Task: estimate the r2SCAN result for Rh2AlSi2 (P-3m1).
Answer: C11 267 GPa, C12 97.1 GPa, C13 140 GPa, C33 373 GPa, C44 45.8 GPa and C14 -3.6 GPa

Q: What does r2SCAN+U give for paraelectric hexagonal YMnO3 (P63/mmc)?
A: The C11 is 249 GPa, the C12 is 121 GPa, the C13 is 133 GPa, the C33 is 270 GPa and the C44 is 106 GPa.

Task: estimate the r2SCAN result for BaMg4Ag2 (P42/mnm).
Answer: C11 50.9 GPa, C12 30.6 GPa, C13 36.5 GPa, C33 58.0 GPa, C44 28.8 GPa and C66 20.4 GPa

Task: estimate the r2SCAN+U result for BiNiTaO6 (P42nm).
Answer: C11 219 GPa, C12 148 GPa, C13 129 GPa, C33 361 GPa, C44 73.5 GPa and C66 170 GPa

Task: estimate the r2SCAN result for Ag4InF7 (P-1).
Answer: C11 145 GPa, C12 34.8 GPa, C13 58.9 GPa, C22 46.7 GPa, C23 30.2 GPa and C33 83.2 GPa

Q: What does r2SCAN+rVV10 give for AgLaSSrTe2 (Cmcm, no. 63)?
A: The C11 is 81.8 GPa, the C12 is 31.3 GPa, the C13 is 27.9 GPa, the C22 is 72.9 GPa, the C23 is 30.4 GPa and the C33 is 86.7 GPa.

Q: What does r2SCAN give for BiCaF6 (R-3, no. 148)?
A: The C11 is 16.1 GPa, the C12 is -6.9 GPa, the C13 is 11.4 GPa, the C33 is 37.8 GPa, the C44 is 24.3 GPa and the C14 is -11.2 GPa.

Q: What does r2SCAN+rVV10 give for C10H10Cl2N2 (P-1)?
A: The C44 is 3.0 GPa, the C55 is 5.5 GPa, the C66 is 8.9 GPa, the C14 is -2.2 GPa, the C15 is -3.7 GPa and the C16 is 0.1 GPa.

Task: estimate the r2SCAN result for Y2Pt3ZnGe4 (P-4m2).
Answer: C11 172 GPa, C12 88.0 GPa, C13 125 GPa, C33 181 GPa, C44 40.2 GPa and C66 38.5 GPa

Task: estimate the r2SCAN result for Y12Co6Sn (Im-3).
Answer: C11 104 GPa, C12 31.3 GPa and C44 34.3 GPa

Q: What does r2SCAN+rVV10 give for AuBa3Ni (C2/m, no. 12)?
A: The C11 is 22.7 GPa, the C12 is 8.5 GPa, the C13 is 11.1 GPa, the C22 is 37.7 GPa, the C23 is 8.5 GPa and the C33 is 30.7 GPa.

Q: What does r2SCAN give for Mo2Ni3P (P63/mmc, no. 194)?
A: The C11 is 456 GPa, the C12 is 169 GPa, the C13 is 171 GPa, the C33 is 518 GPa and the C44 is 126 GPa.

Task: estimate the r2SCAN+rVV10 result for InK3P2 (Ibam, no. 72).
Answer: C44 8.8 GPa, C55 13.9 GPa and C66 15.0 GPa

Q: What does r2SCAN give for LiRuO2 (Pnnm)?
A: The C44 is 90.2 GPa, the C55 is 103 GPa and the C66 is 156 GPa.

Q: What does r2SCAN give for rubidium rhodizonate (RbC3O3) (C2/m, no. 12)?
A: The C44 is 4.6 GPa, the C55 is 12.3 GPa, the C66 is 11.2 GPa, the C15 is -11.5 GPa, the C25 is -6.7 GPa and the C35 is -2.2 GPa.

Task: estimate the r2SCAN+U result for Rb3ZnNi2F9 (P-3m1).
Answer: C11 145 GPa, C12 54.9 GPa, C13 55.2 GPa, C33 144 GPa, C44 45.1 GPa and C14 -0.3 GPa

Task: estimate the r2SCAN result for CsNb2NdO7 (P4/mmm, no. 123).
Answer: C11 242 GPa, C12 14.9 GPa, C13 47.4 GPa, C33 94.2 GPa, C44 26.9 GPa and C66 61.1 GPa

Task: estimate the r2SCAN result for Ni3Sc2 (Cmce, no. 64).
Answer: C11 195 GPa, C12 91.2 GPa, C13 108 GPa, C22 169 GPa, C23 116 GPa and C33 174 GPa

Task: estimate the r2SCAN+rVV10 result for MnVTe3 (P21/m).
Answer: C44 24.2 GPa, C55 29.4 GPa, C66 24.6 GPa, C15 0.5 GPa, C25 4.0 GPa and C35 2.2 GPa

Q: What does r2SCAN+rVV10 give for Cr3GaTe8V (R3m, no. 160)?
A: The C11 is 81.6 GPa, the C12 is 30.5 GPa, the C13 is 25.0 GPa, the C33 is 80.7 GPa, the C44 is 15.3 GPa and the C14 is 1.1 GPa.

Q: What does r2SCAN give for La4ScAg3 (Pmmm)?
A: The C11 is 60.9 GPa, the C12 is 38.5 GPa, the C13 is 38.4 GPa, the C22 is 79.5 GPa, the C23 is 30.2 GPa and the C33 is 78.5 GPa.

Task: estimate the r2SCAN result for Ba3MgSr (C2/m, no. 12).
Answer: C46 -0.5 GPa

Task: estimate the r2SCAN result for B2O5Ra2 (P-1, no. 2).
Answer: C44 22.6 GPa, C55 27.3 GPa, C66 26.2 GPa, C14 -1.1 GPa, C15 2.4 GPa and C16 9.4 GPa

Q: What does r2SCAN give for BaCu2RhF8 (C2/m) (remark: elastically unstable)?
A: The C46 is -7.0 GPa.

Task: estimate the r2SCAN result for GeIrMg2 (P63/mmc, no. 194).
Answer: C11 242 GPa, C12 120 GPa, C13 48.8 GPa, C33 147 GPa and C44 64.7 GPa

Task: estimate the r2SCAN+rVV10 result for Cl2O5Sb4 (P21/c, no. 14).
Answer: C11 41.8 GPa, C12 25.8 GPa, C13 27.3 GPa, C22 80.4 GPa, C23 24.7 GPa and C33 84.7 GPa

Q: What does r2SCAN give for BaLaAuSi3 (Fmmm)?
A: The C44 is 46.1 GPa, the C55 is 60.3 GPa and the C66 is 41.5 GPa.

Q: What does r2SCAN give for CaO3Sr2 (Fddd, no. 70)?
A: The C11 is 185 GPa, the C12 is 52.0 GPa, the C13 is 61.3 GPa, the C22 is 195 GPa, the C23 is 53.2 GPa and the C33 is 182 GPa.

Q: What does r2SCAN+U give for BFeNi2O5 (Pbam, no. 55)?
A: The C11 is 335 GPa, the C12 is 140 GPa, the C13 is 118 GPa, the C22 is 378 GPa, the C23 is 109 GPa and the C33 is 287 GPa.

Q: What does r2SCAN give for HfMoTi2 (Immm, no. 71)?
A: The C11 is 236 GPa, the C12 is 96.4 GPa, the C13 is 82.5 GPa, the C22 is 212 GPa, the C23 is 89.7 GPa and the C33 is 201 GPa.

Task: estimate the r2SCAN result for Mg2Pd6B (Fm-3m).
Answer: C11 207 GPa, C12 124 GPa and C44 68.4 GPa

Q: What does r2SCAN give for GaPt5Ti6 (C2/m, no. 12)?
A: The C46 is 29.4 GPa.